Calculated properties

clean Cu₂O(111) slab, N atom (bonded to O of the surface) of reacted NF3 (split into NO (with O from the slab, with no bond to the surface) and 3 × F (on Cu)), adsorption density 0.81 nm⁻²
functional: r²SCAN+rVV10
remark: another termination may be more stable; the surface is metastable, as it has a lower form; includes a rearrangement of the slab; other products may be lower
bond length N-O (to the surface): 1.09 Å
height above the adsorbate-free surface's top heavy atom: 1.5 Å

monoclinic hafnium(IV) oxide, Sn dopant on a Hf site paired with a N dopant on an O site, charge state +2, 3-fold coordinated O site, C1 symmetry
functional: HSE06 at r²SCAN's lattice
bond length N-O (at the defect): 1.381 Å

alpha-Al2O3 in R-3c, N on O's site next to a vacancy of O, charge +3, C2 symmetry
functional: HSE06 at r²SCAN's lattice
bond length N-O (at the defect): 1.519 Å